- Ag4Cl3Br (space group I-42m), -1.5% uniaxial strain along [001]: HISS calculated band-gap energy 3.22 eV
- tetragonal LaZnAl₃ (space group I4̄m2, #119), lattice fixed to that of LaZnGa₃: DFT-PBEsol avg. NN distance r_NN 2.663 Å, avg. 1NN shell distance (Al site) 2.538 Å
- tetragonal NaGaPbO₄ (space group I4̄, #82), lattice fixed to that of NaGaGeO₄: DD-r2SCANH calculated min. direct gap 4.048 eV
- β-silicon nitride, -2.25% uniaxial deformation along [112̄0], cell otherwise fixed: r2SCAN+D3(BJ) calculated band-gap energy 4.89 eV [expt.: unstrained Si3N4 (amorphous): band gap = 5.0 eV (stoichiometric)]